Computed values

BaLaCu2Sn2 (P-3m1) by r2SCAN meta-GGA → bulk resistivity × MFP, c direction 36.45 10⁻¹⁶ Ω m²
BaCu$_3$ (R$\bar{3}$m) by r2SCAN meta-GGA → bulk resistivity × MFP, c direction 40.87 10⁻¹⁶ Ω m²
Ru$_2$NiAl$_3$ (P4/mmm) by DFT (PBEsol) → bulk resistivity × MFP, c direction 15.59 10⁻¹⁶ Ω m²
Ag3Te2 (P-3m1) by r2SCAN meta-GGA → bulk resistivity × MFP, c direction 28.06 10⁻¹⁶ Ω m²